the RPA on a reaction (on r²SCAN's orbitals, with some energies from r²SCAN) gives Bi2Ba6O11 (P1) (reaction: release_O2) (remark: with the correction of another form of a product) an energy to give off O2 by the RPA of 3.15 eV per molecule.